DFT results

Compound	Space group	System	Functional	Result
orthorhombic Sr3In3Ga2	Cmcm, No. 63	-	r2SCAN	magnetic moment 0.00 μB per atom
PbIn2S4	Pnma	neutral In vacancy, In-rich	r2SCAN	formation energy 3.99 eV